Calculated properties

| formula | system | method | outward normal displacement Δz of SiF3 at 16.3 fs [Å] | outward normal displacement Δz of SiF3 at 34.3 fs [Å] | outward normal displacement Δz of SiF3 at 55.3 fs [Å] | outward normal displacement Δz of SiF3 at 85.3 fs [Å] | outward normal displacement Δz of SiF3 at 134.8 fs [Å] |
|---|---|---|---|---|---|---|---|
| slab of Si(100)-(2×1) with each dimer atom capped by one H and HF subsequently added at an areal density of 3.4 nm⁻² | recoil ejection of SiF3 from the surface, kick along the outward normal to the group SiF3 as a whole, which has 1 Si-Si bond to the surface and whose Si lies 1.08 Å below the highest atom, 1.18 nm² cell at 0 K, one trajectory after a recoil of 4.776 eV | r2SCAN molecular dynamics | 0.52 | 1.02 | 1.51 | 2.02 | 2.50 |